Computed values

Hg3BeSe2Te2 (space group Pmm2) by PET-OMat-S (machine-learned potential) → compression modulus 41 GPa
YIr2Sn (space group I4/mmm, no. 139) by MACE-MPA-0 (machine-learned potential) → compression modulus 158 GPa